## clean Mo(110) surface, reaction HCOOH → CHO2* + H* (by C-H scission), 1.12 nm² of surface per supercell
r2SCAN+rVV10 results
Bader partial charge on the reacting C atom in the transition-state structure: 0.89 e
Bader partial charge on the reacting H atom in the transition-state structure: -0.13 e

## gas-phase dissociation Ti(C5Me5)(OMe) → Ti(OMe) + C5Me5
B2GP-PLYP-D3(BJ)//ωB97X-D3(BJ) results
remark: not checked against measurements; a ground state's spin is unsure
BDE at 0 K: 4.58 eV